Simulation summary

α-cristobalite SiO2(101) with 4.9 single silanols per nm², reaction O-SiH(NMe2)2* + NH3 → O-Si(NH2)(NMe2)2* + H2 (co-reactant's ligand exchange; following O-H* + SiH(NMe2)3 → O-SiH(NMe2)2* + HNMe2; the grafted Si is bonded to one O of the surface), 1.63 nm² cell by transition-state theory on HSE06-D3(BJ)//r2SCAN+rVV10 with a CCSD(T) cluster correction (remark: r2SCAN+rVV10 missed its lab check on barriers; a higher saddle may lie on the way) -> log10 of the first-order rate constant in s⁻¹ for barrier crossing from the adsorbed state at 300 °C -4.8, log10 of the first-order rate constant in s⁻¹ for barrier crossing from the adsorbed state at 400 °C -2.5
zinc-blende ZnS(110), with one H2S for each top Zn, a third of them split into SH and H, reaction S-H* + InMe3 → S-InMe2* + CH4 (first ligand exchange), 1.22 nm² cell by transition-state theory on rev-vdW-DF2//r2SCAN+rVV10 (remark: r2SCAN+rVV10 missed its lab check on barriers) -> log₁₀ of the first-order rate constant for reaction from the adsorbed state, in s⁻¹, at 100 °C 10.3, log₁₀ of the first-order rate constant for reaction from the adsorbed state, in s⁻¹, at 200 °C 10.8, log₁₀ of the first-order rate constant for reaction from the adsorbed state, in s⁻¹, at 300 °C 11.2, log₁₀ of the first-order rate constant for reaction from the adsorbed state, in s⁻¹, at 400 °C 11.4